crystal & symmetry & case & method & remark & result \\
\hline
CsBiMgTeO$_{6}$ & P312 & - & r2SCAN+rVV10 & - & V/N 19 Å3/atom \\
MnTiO4 & P42/m & - & r2SCAN+U & - & bulk modulus 132 GPa \\
Ag$_{3}$VS$_{4}$ & P$\bar{4}$3n & - & r2SCAN+rVV10 & - & shear modulus G 11 GPa; E-modulus 30 GPa \\
Bi$_{2}$HgO$_{4}$ & P2$_{1}$/c & - & r2SCAN+rVV10 & - & magnetic moment per atom 0.0 μB/atom \\
BeSe & Pmmn & - & a learned potential, on a structure that the potential relaxed and DFT didn't & - & MLIP-relaxed volume (no DFT relaxation) 17.50 Å3/atom; energy of formation ΔE$_{f}$ from a machine-learned interatomic potential at the geometry optimized with that potential rather than DFT -0.953 eV/atom; energy relative to competing phases from a machine-learning potential, on a geometry optimized with the potential but not with DFT 83 meV per atom \\
CsAgTe & R$\bar{3}$ & (10$\bar{1}$0) slab & r2SCAN+rVV10 & perhaps lowered by a distortion & surface energy γ 0.3 J/m² \\
Ti$_{2}$Ta$_{14}$WSi$_{4}$B$_{18}$ & Cmmm & - & r2SCAN & - & shear modulus G 221 GPa; E-modulus 525 GPa \\
Mg$_{2}$RuSi$_{2}$ & C2/m & - & HSE06 & - & computed energy gap 0.0 eV \\
ScAlTeO$_{6}$ & P4$_{2}$nm & - & r2SCAN+rVV10 & - & ΔH$_{f}$ -2.6 eV/atom \\
AlSi$_{3}$C$_{3}$N & P3m1 & boron-for-silicon substitution & the study of a defect (r2SCAN, against HSE06's band edges) & - & E$_{f}$(defect) at E$_{F}$ = (E$_{V}$ + E$_{C}$)/2 for the most favorable chemical potentials 1.85 eV \\
thortveitite-type dimanganese diphosphate & - & - & r2SCAN+U & - & site magnetic moment (max.) 4.26 μB; μ$_{0M}$ 0.00 T; E(lowest non-FM order) − E(FM) -3 meV per magnetic atom \\
ThZnAsN & P4/nmm & - & r2SCANh & - & ΔH$_{f}$ -1.4 eV/atom \\
Ni$_{6}$SiTe$_{2}$ & I4mm & - & r2SCAN+rVV10 & the magnetic order is undecided & site magnetic moment (max.) 0.12 μB; μ$_{0M}$ 0.03 T; absolute DOS spin polarization at E$_{F}$ 5 %; E(lowest non-FM order) − E(FM) 1 meV per magnetic atom \\
K$_{3}$ScAs$_{2}$ & Ibam & - & r2SCAN & - & magnetic moment per atom 0.0 μB/atom \\
SnGe3O8 & Cmmm & (100) surface & r2SCAN & - & E$_{vac}$ − E$_{VBM}$ 7.8 eV \\
MgSn$_{5}$Si$_{4}$Se$_{12}$ & P312 & hydrogen at an interstitial site & the study of a defect (r2SCAN+rVV10, against HSE06's band edges) & - & E$_{f}$(defect) at E$_{F}$ = (E$_{V}$ + E$_{C}$)/2 for the most favorable chemical potentials 0.96 eV \\